Calculated properties

Crystal & Space group & Theory & E_f [eV per atom] \\
\hline
NiPd2Te6 & P-31m & r²SCAN+rVV10 & -0.31 \\
scheelite-type BiF₄Li & - & r²SCAN+rVV10 & -2.84 \\
RaS₂Sn & P1̄ & r²SCAN+rVV10 & -1.45 \\
As₄CaY₅ & R3̄m & r2SCAN & -1.40 \\
SrGe2Se3 & Cm & r²SCAN+rVV10 & -0.84 \\
TiW2Re & Fm-3m & PBE & -0.17 \\
Li₂SnTe₄Zn & I4̄ & r2SCAN & -0.68 \\
IOSm & R3̄m & r²SCAN+rVV10 & -2.93 \\
Nb₃O₁₀Pb₂Tl & P3m1 & r2SCAN & -2.35 \\
BaBr₄In₂ & C2 & r²SCAN+rVV10 & -1.47 \\
Li4GaGe3 & P4/mmm & r2SCAN & -0.27 \\
CaCuO3 & Pm-3m & PBEsol & -1.37 \\
InGa2Se2S & Cm & r²SCAN+rVV10 & -0.68 \\
La₅Sn₃ & I4/mcm & r2SCAN & -0.83 \\
GeMn₃S₃Se & R3m & r²SCAN+rVV10 & -0.80 \\
Cs₃SbSe₄ & I4̄3m & r²SCAN+rVV10 & -1.04 \\